Computed values

According to r2SCAN+rVV10, Ba2CuTe2F2 (P-4m2, #115) has a spectral width of the hyperbolic regime of 0.61 eV and an average interband dielectric loss factor ε″ over the 800–2500 nm band of 0.59.

At the r²SCAN level, Sc3Pt4In (R-3m) shows a spectral width of the hyperbolic regime of 0.00 eV and an average interband dielectric loss factor ε″ over the 800–2500 nm band of 38.

According to r²SCAN, La8NiAu2 (C2/m, #12) has a spectral width of the hyperbolic regime of 0.00 eV and an average interband dielectric loss factor ε″ over the 800–2500 nm band of 54.

At the r²SCAN level, Sr2MgSn6 (P-3m1, #164) shows a spectral width of the hyperbolic regime of 0.00 eV and an average interband dielectric loss factor ε″ over the 800–2500 nm band of 36.

According to r²SCAN, Ag4Al3 (Cm, #8) has a spectral width of the hyperbolic regime of 0.00 eV and an average interband dielectric loss factor ε″ over the 800–2500 nm band of 61.

According to r²SCAN, Ca2Ni3RhSb4 (P-4m2, #115) has a spectral width of the hyperbolic regime of 0.00 eV and an average interband dielectric loss factor ε″ over the 800–2500 nm band of 32.

According to r²SCAN, Sc5Pd4Zn (P4/mmm) has a spectral width of the hyperbolic regime of 0.00 eV and an average interband dielectric loss factor ε″ over the 800–2500 nm band of 17.

According to r²SCAN, La4CoInTe (Cmcm, #63) has a spectral width of the hyperbolic regime of 0.00 eV and an average interband dielectric loss factor ε″ over the 800–2500 nm band of 28.